First-principles data

At the PBE level, the neutral Mo$_{\mathrm{Hf}}$ defect (site 1 of 2) in Hf$_3$MoC$_4$ (R$\bar{3}$m) (32-atom supercell, elemental reference states) (remark: doubtful: it includes the strain energy of another functional's geometry) shows a formation energy of 2.0 eV.
At the PBE level, the TaNb$_2$WO$_8$(010) surface (Cmm2) (7.0 Å thick film) shows a density of states within about 0.2 eV of the Fermi level of 0.485 states/eV per atom.
At the vdW-DF-cx level, Se substituting for Sb (site 2 of 5) in InGa6As2Sb5 (R3m) (20% Se) shows a density of states within about 0.4 eV of the Fermi level of 0.126 states/eV per atom.
At the PBE level, Na$_2$Te (Pnma) shows a calculated widest gap near the Fermi level of 1.628 eV and a calculated gap between filled and empty levels of 1.628 eV.
According to LDA, the ScAlN$_2$(11$\bar{2}$0) surface (P3m1) (8.3 Å thick film) has an ionization energy of 4.5 eV.
At the rev-vdW-DF2 level, the Si$_{\mathrm{Bi}}$ defect in BiBr$_3$ (C2/m) (substituted fraction x = 1/8) shows a net spin moment of the cell of 0.999 μB and a largest spin moment on one atom of 0.245 μB.
According to r²SCAN, Li$_2$AsPSe$_4$ (Cm) has a volume of 21 Å³/atom.
At the PBEsol level, a (110) film of Sn (about 10 Å thick) shows a work function of 4.2 eV.
According to rev-vdW-DF2, the Nb$_{\mathrm{Mo}}$ defect in 2H-MoSe$_2$ (doped at 1 in 8, biaxially strained by +3.6% in the (0001) plane) has a lattice constant a of 3.396 Å, a lattice constant c of 12.76 Å, a mean distance from the doped site to its 6 nearest neighbours of 2.591 Å and a change in volume per atom of -0.611 %.
According to r²SCAN, NbCoCu (Imma) has a density of states within about 0.4 eV of the Fermi level of 0.980 states/eV per atom, a spin polarisation near the Fermi level of 8.40 % and a largest spin moment on one atom of 1.412 μB.
According to PBE+D3(BJ), the Te$_{\mathrm{S}}$ defect in molybdenite (MoS$_2$) (P6$_3$/mmc) (substituted fraction x = 1/16) has a lattice constant a of 3.166 Å, a lattice constant c of 12.30 Å, a mean distance from the doped site to its 3 nearest neighbours of 2.693 Å and a change in volume per atom of 2.929 %.
According to PBE, the neutral C$_{\mathrm{i}}$ defect in 15R-SiC (40-atom host supercell) (remark: doubtful: the moment doesn't fit the electron count, so bands are partly filled on this k-mesh) has a net spin moment of the cell of 1 μB and a largest spin moment on one atom of 0.154 μB.